Pt3Cu2 (space group R-3m) was studied in optB86b-vdW, where its volume equals 14.1 Å³ per atom.